First-principles data

Formula & Space group & System & Functional & Result \\
\hline
YSc$_{2}$AlN$_{4}$ (yttrium scandium aluminum nitride) & P2/m, monoclinic & -1.5% axial strain in the [010] direction & PBEsol & longest Sc–neighbour distance in the first coordination sphere 2.308 Å; average Poisson strain 0.379 % \\
WSSe & P-3m1, trigonal & +2% uniaxial deformation along [11-20], cell otherwise fixed & PBE+D3(BJ) & hole eff. mass (directional harmonic avg.) 0.710 m_0; strain energy 4.833 meV per atom; uniaxial stress (+ tensile, − compressive) 4.162 GPa \\
CsGaF$_{4}$ (cesium gallium fluoride) & I-4m2, tetragonal & - & revPBE & formation energy per atom -2.6 eV/atom \\
In$_{3}$P$_{2}$As & Pmm2, orthorhombic & - & PBE0 & calculated smallest direct gap 1.653 eV \\